DFT results

r2SCAN predicts that a (110)-oriented surface of L21 InNi₂Sc (NM calculation) has a work function φ of 4.01 eV.
r2SCAN predicts that a (109)-oriented surface of Au₂Nb₄OsTa₂ (No. 139) has a work function φ of 4.45 eV.
PBE gives a (010)-oriented surface of SnSr (No. 63) a work function φ of 2.18 eV.
r2SCAN predicts that a (112̄0)-oriented surface of Cd₂Pd₃Zr (No. 164) has a work function φ of 4.32 eV.
r2SCAN predicts that a (112̄0)-oriented surface of InMgSc (No. 156) has a work function φ of 3.94 eV.
r2SCAN predicts that a (101̄2)-oriented surface of C₂GaTa₃ (No. 164) has a work function φ of 3.83 eV.
PBE gives a (010)-oriented surface of CrB-type SiSr a work function φ of 1.80 eV.
r2SCAN gives a (221)-oriented surface of Y₃Zn (No. 221) a work function φ of 3.03 eV.